Within DFT-r2SCAN, the P vacancy in zinc-blende GaP (F-43m) (spin state with total moment 1 μB for defect charge 0 and 0 μB for defect charge -1) (remark: one charge is never the lowest (negative U); one vibration describes it poorly; such barriers missed their lab check, and real ones can be far lower) is found to have a Marcus electron-capture barrier, q = 0 of 0.09 eV and a Marcus hole-capture barrier, q = -1 of 0.02 eV.
Within HISS, a Cu substitutional on Y in cubic Y2O3 (Ia-3) (6-coordinate Y site, mean Y–O bond length 2.28 Å, spin-only moments 2 μB (charge 0) and 1 μB (charge -1), charge 0 in a higher-lying local minimum) (remark: the host also self-traps holes; such barriers missed their lab check, and real ones can be far lower) is found to have a Marcus hole-capture barrier, q = -1 of 0.03 eV.
Within HISS, a Rh substitutional on Hf in HfZrO4 (Pc) (total magnetization (μB): 1 for q = -2, 0 for q = -3, metastable minimum for q = -2) (remark: the host also self-traps holes; such barriers missed their lab check, and real ones can be far lower) is found to have a Marcus hole-capture barrier, q = -3 of 2.16 eV.
Within HISS, a pair made of a Mg substitutional on Al and the Al vacancy in wurtzite AlN (P63mc) (spin state with total moment 3 μB for defect charge -1 and 2 μB for defect charge -2) (remark: the spin is unsure; the pair isn't bound at some charges; the carrier changes its orbital on the way; such barriers missed their lab check, and real ones can be far lower) is found to have a Marcus hole-capture barrier, q = -2 of 1.14 eV.
Within DD-r2SCAN, a pair made of a Mg substitutional on Ga and the Ga vacancy in β-Ga2O3 (4-fold O-coordinated Ga site (mean distance 1.84 Å) and 6-fold O-coordinated Ga site (mean distance 2.00 Å), total magnetic moment 2 μB for q = -2 and 1 μB for q = -3, metastable configuration for q = -3) (remark: the pair isn't bound at some charges; the host also self-traps holes; its two charges lie on unlike sites; such barriers missed their lab check, and real ones can be far lower) is found to have a Marcus hole-capture barrier, q = -3 of 0.82 eV.
A pair made of substitutional Pt and a native Si interstitial in diamond cubic Si (Fd-3m) (spin state with total moment 1 μB for defect charge +1 and 0 μB for defect charge 0) was studied in DFT-HSE06 (remark: it has rearranged away from the named sites; from an extrapolated curve; such barriers missed their lab check, and real ones can be far lower), where its Marcus electron-capture barrier, q = +1 equals 2.49 eV, its classical barrier for hole capture at charge state 0 (configuration-coordinate diagram) equals 0.01 eV and its Marcus hole-capture barrier, q = 0 equals 0.01 eV.
Within HISS, a pair made of a Ba substitutional on Hf and a Ta substitutional on Hf in monoclinic HfO2 (P21/c) (total magnetization (μB): 1 for q = 0, 0 for q = -1, metastable minimum for q = -1) (remark: one charge is never the lowest (negative U); the host also self-traps holes; such barriers missed their lab check, and real ones can be far lower) is found to have a Marcus hole-capture barrier, q = -1 of 0.01 eV.
An As substitutional on O in alpha-Al2O3 (R-3c) (total magnetization (μB): 0 for q = +3, 1 for q = +2, metastable minimum for q = +3) was studied in DD-r2SCAN (remark: it has rearranged away from the named sites; one charge is never the lowest (negative U); such barriers missed their lab check, and real ones can be far lower), where its Marcus electron-capture barrier, q = +3 equals 1.60 eV, its classical barrier for hole capture at charge state +2 (configuration-coordinate diagram) equals 0.84 eV and its Marcus hole-capture barrier, q = +2 equals 0.30 eV.
Within DFT-HSE06, a pair made of a N substitutional on C and an O substitutional on C in 4H-SiC (hk configuration on the C sublattice, M = 1 μB (q = 0) and 0 μB (q = -1), metastable geometry in the 0 charge state) (remark: one charge is never the lowest (negative U); it has rearranged away from the named sites; one vibration describes it poorly; from an extrapolated curve; such barriers missed their lab check, and real ones can be far lower) is found to have a Marcus electron-capture barrier, q = 0 of 0.05 eV and a Marcus hole-capture barrier, q = -1 of 1.04 eV.
Within DFT-HSE06, N at an interstitial site in monoclinic ZrO2 (spin state with total moment 1 μB for defect charge +2 and 0 μB for defect charge +1) (remark: other motions may carry the capture; such barriers missed their lab check, and real ones can be far lower) is found to have a Marcus electron-capture barrier, q = +2 of 0.21 eV.
Within DD-r2SCAN, P on Si's site next to interstitial H in alpha-quartz SiO2 (P3221) (net spin 1 μB at charge +1 and 0 μB at charge 0, in a metastable form at charge +1) (remark: one charge is never the lowest (negative U); one vibration describes it poorly; such barriers missed their lab check, and real ones can be far lower) is found to have a Marcus hole-capture barrier, q = 0 of 0.05 eV.